DFT results

ZrS2 under PtSSe (S-Pt-Se from the bottom), AbC AcB-stacked bilayer, stacking sequence read from the bottom up, capital letters denote anions, lattice-matched by strain by HSE06 on r2SCAN+rVV10 geometries (remark: not checked against measurements) -> VBM relative to the vacuum level above (at 0.24 of the way from Γ to K) -5.978 eV, projected weight of the highest-energy valence band state on layer 1 from the bottom 20 %, projected weight of the highest-energy valence band state on layer 2 from the bottom 80 %, CBM energy at the M point referenced to the top-surface vacuum level -4.439 eV, projected weight of the lowest-energy conduction band state on layer 1 from the bottom 99 %, projected weight of the lowest-energy conduction band state on layer 2 from the bottom 1 %
a bilayer of GaSe-type Ga2SSe (Se-Ga-Ga-S from the bottom) on GaS in AbbA CbbC stacking, sites lettered from the bottom, anions in capitals, strained to a common lattice by r2SCAN+rVV10 (remark: not checked against measurements) -> VBM relative to the vacuum level above (at 0.17 of the way from Γ to K) -6.221 eV, projected weight of the highest-energy valence band state on layer 1 from the bottom 38 %, projected weight of the highest-energy valence band state on layer 2 from the bottom 62 %, CBM energy at the M point referenced to the top-surface vacuum level -4.013 eV, projected weight of the lowest-energy conduction band state on layer 1 from the bottom 90 %, projected weight of the lowest-energy conduction band state on layer 2 from the bottom 10 %
top-layer PtSSe (Se-Pt-S from the bottom) over bottom-layer GaS, AbbA BcA stacking, stacking sequence read from the bottom up, capital letters denote anions, lattice-matched by strain by r2SCAN+rVV10 (remark: not checked against measurements) -> VBM relative to the vacuum level above (at 0.20 of the way from Γ to K) -6.650 eV, projected weight of the highest-energy valence band state on layer 1 from the bottom 6 %, projected weight of the highest-energy valence band state on layer 2 from the bottom 94 %, lowest conduction-band energy referred to the vacuum above (at 0.46 of the way from the zone centre to M) -4.860 eV, projected weight of the lowest-energy conduction band state on layer 1 from the bottom 3 %, projected weight of the lowest-energy conduction band state on layer 2 from the bottom 97 %
monolayer WS2 supported on a monolayer of polar α-phase In2Se3, √7×√7 on 2×2 cells, rotated by 19°, the polar layer strained to fit, the polar layer's dipole away from WS2, which lies on its sixfold side by r2SCAN+rVV10 (remark: not checked against measurements) -> VBM w.r.t. upper vacuum, at K (folded supercell zone) -5.954 eV, projected weight of the highest-energy valence band state on layer 1 from the bottom 0.00 %, projected weight of the highest-energy valence band state on layer 2 from the bottom 100 %, conduction band minimum at the supercell Γ point relative to the vacuum level above -5.608 eV, projected weight of the lowest-energy conduction band state on layer 1 from the bottom 75 %, projected weight of the lowest-energy conduction band state on layer 2 from the bottom 25 %
a bilayer of GaSe-type GaInS2 (S-Ga-In-S from the bottom) on HfSe2 in AbC BaaB stacking, sites lettered from the bottom, anions in capitals, strained to a common lattice by r2SCAN+rVV10 (remark: not checked against measurements) -> E_VBM(Γ) − E_vac (top side) -6.268 eV, projected weight of the highest-energy valence band state on layer 1 from the bottom 100 %, projected weight of the highest-energy valence band state on layer 2 from the bottom 0.00 %, CBM energy at the M point referenced to the top-surface vacuum level -5.417 eV, projected weight of the lowest-energy conduction band state on layer 1 from the bottom 99 %, projected weight of the lowest-energy conduction band state on layer 2 from the bottom 1 %
a bilayer of ZrSSe (Se-Zr-S from the bottom) on ZrS2 in AbC AcB stacking, sites lettered from the bottom, anions in capitals, strained to a common lattice by rev-vdW-DF2 with spin-orbit coupling (remark: not checked against measurements) -> E_VBM(Γ) − E_vac (top side) -5.813 eV, projected weight of the highest-energy valence band state on layer 1 from the bottom 0.00 %, projected weight of the highest-energy valence band state on layer 2 from the bottom 100 %, CBM energy at the M point referenced to the top-surface vacuum level -5.377 eV, projected weight of the lowest-energy conduction band state on layer 1 from the bottom 95 %, projected weight of the lowest-energy conduction band state on layer 2 from the bottom 5 %
parallel CdI2-type ZnBr2-on-ZrS2 bilayer, AbC AbC stacked, stacking sequence read from the bottom up, capital letters denote anions, lattice-matched by strain by rev-vdW-DF2 (remark: not checked against measurements) -> VBM relative to the vacuum level above -6.564 eV, CBM vs. vacuum (top surface) -5.361 eV
ZrSe2 under ZrSSe (Se-Zr-S from the bottom), AbC AcB-stacked bilayer, stacking sequence read from the bottom up, capital letters denote anions, lattice-matched by strain by optB86b-vdW (remark: not checked against measurements) -> VBM relative to the vacuum level above -5.513 eV, CBM vs. vacuum (top surface) -5.265 eV
bilayer CaBr2 of CdI2 type with parallel layers in AbC/BcA stacking, stacking written from the bottom layer up, anion sites capitalized by LDA (remark: not checked against measurements) -> VBM relative to the vacuum level above -7.545 eV, CBM vs. vacuum (top surface) -3.138 eV
HfSSe (S-Hf-Se from the bottom) on ZrS2 bilayer in AbC BcA stacking, stacking sequence read from the bottom up, capital letters denote anions, lattice-matched by strain by LDA (remark: not checked against measurements) -> VBM relative to the vacuum level above -5.808 eV, CBM vs. vacuum (top surface) -5.655 eV
a parallel bilayer of GaS in AbbA BccB stacking, at +2% biaxial strain, sites lettered from the bottom, anions in capitals by rev-vdW-DF2 with spin-orbit coupling (remark: not checked against measurements) -> VBM relative to the vacuum level above (at 0.17 of the way from Γ to K) -6.050 eV, projected weight of the highest-energy valence band state on layer 1 from the bottom 50 %, projected weight of the highest-energy valence band state on layer 2 from the bottom 50 %, Γ-valley conduction band edge E_c relative to the vacuum level on the upper side -4.463 eV, projected weight of the lowest-energy conduction band state on layer 1 from the bottom 50 %, projected weight of the lowest-energy conduction band state on layer 2 from the bottom 50 %
an α-In2Se3-type monolayer of AlGaSSe2 (Se-Al-S-Ga-Se from the bottom), relaxed from a polar start, fourfold metal below and sixfold above by LDA (remark: not checked against measurements; another form is lower than the polar one) -> VBM relative to the vacuum level above -6.369 eV, CBM vs. vacuum (top surface) -5.148 eV
a parallel bilayer of GaSe-type AlTe in AbbA BccB stacking, sites lettered from the bottom, anions in capitals by LDA (remark: not checked against measurements) -> VBM relative to the vacuum level above -5.175 eV, CBM vs. vacuum (top surface) -3.916 eV
two-layer MgBr2 in parallel orientation (bottom layer AbC, top layer BcA), stacking written from the bottom layer up, anion sites capitalized by rev-vdW-DF2 with spin-orbit coupling (remark: not checked against measurements) -> E_VBM(Γ) − E_vac (top side) -7.305 eV, projected weight of the highest-energy valence band state on layer 1 from the bottom 50 %, projected weight of the highest-energy valence band state on layer 2 from the bottom 50 %, Γ-valley conduction band edge E_c relative to the vacuum level on the upper side -2.942 eV, projected weight of the lowest-energy conduction band state on layer 1 from the bottom 50 %, projected weight of the lowest-energy conduction band state on layer 2 from the bottom 50 %
vertical stack of monolayer PtS2 (top) and polar monolayer CuBiP2S6 (bottom), (√3×√3)R30° on (1×1), polar layer strained to fit, with PtS2 on its Cu-bearing face and its dipole pointing toward that face by HSE06 on r2SCAN+rVV10 geometries (remark: not checked against measurements) -> valence band maximum relative to the vacuum above (at 0.47 of the way from Γ to M in the supercell's folded zone) -6.352 eV, projected weight of the highest-energy valence band state on layer 1 from the bottom 88 %, projected weight of the highest-energy valence band state on layer 2 from the bottom 12 %, conduction band minimum relative to the vacuum above (at 0.72 of the way from Γ to K in the supercell's folded zone) -4.354 eV, projected weight of the lowest-energy conduction band state on layer 1 from the bottom 3 %, projected weight of the lowest-energy conduction band state on layer 2 from the bottom 97 %
a CuInP2S6-type monolayer of CuInP2Se6, at +1% biaxial strain, relaxed from a polar start, dipole pointing up by PBEsol with spin-orbit coupling (remark: not checked against measurements) -> E_VBM(Γ) − E_vac (top side) -5.393 eV, Γ-valley conduction band edge E_c relative to the vacuum level on the upper side -4.484 eV